Within GW (G₀W₀@r2SCAN), Zn2ScGa3O8 (R-3m) is found to have a calculated smallest direct gap of 4.773 eV.